Q: What does DFT-PBE give for trigonal Ge4SnC3 in P3m1, no. 156 (+1.5% (0001) biaxial strain)?
A: The strain normal to the (0001) plane is -0.466 %.

Q: What does DFT-PBE give for orthorhombic AgTe in Pnma, no. 62 (-1.2% (001) biaxial strain)?
A: The mean electron mass is 0.17 electron masses.